Compound  System  Method  Remark  μ_Au in the PAW sphere at defect charge state q = -1 [μB]
yttrium aluminum garnet (Y3Al5O12)  substitutional Au impurity at the Y site  r²SCAN  the spin is unsure  0.52